Simulation summary

a-HfSiO4, one N2 molecule, diffusion bottleneck of a single cell, in an Hf1Si5O6 ring, centered 1.87 Å from the closest atom of the guest-free glass, closest contact d(N–O) = 2.42 Å by transition-state theory on r2SCAN+rVV10 (remark: not checked against measurements; a learned potential made the glass; uncertain by an order of magnitude or more; a real film may be far more permeable) → log10 of the permeability in mol/(m s Pa) (that cell's, dilute gas, 25 °C) -46.1, log10 of the permeability in mol/(m s Pa) (that cell's, dilute gas, 200 °C) -34.7, log10 of the permeability in mol/(m s Pa) (that cell's, dilute gas, 400 °C) -28.9, log10 of the permeability in mol/(m s Pa) (that cell's, dilute gas, 900 °C) -22.9
a-SiO2, one CO molecule, at the migration bottleneck of one glass model, inside a ring with 9 Si and 9 O members, centred 2.56 Å from the nearest atom before gas insertion, tightest contact 2.74 Å from guest C to host O by transition-state theory on r2SCAN+rVV10 (remark: not checked against measurements; a learned potential made the glass; uncertain by an order of magnitude or more; a real film may be far more permeable) → log10 of the permeability in mol/(m s Pa) (that cell's, dilute gas, 25 °C) -15.1, log10 of the permeability in mol/(m s Pa) (that cell's, dilute gas, 200 °C) -15.0, log10 of the permeability in mol/(m s Pa) (that cell's, dilute gas, 400 °C) -14.8, log10 of the permeability in mol/(m s Pa) (that cell's, dilute gas, 900 °C) -14.5